Simulation summary

1. SiH2Cl2 adsorbed on Si-terminated IrSi(011) (axes b < a < c) precovered with 4.4 PF3 per nm², 1.57 nm² surface supercell: rev-vdW-DF2 Cl-Si bond length within the adsorbate 2.06 Å, Si-H bond length within the adsorbate 1.48 Å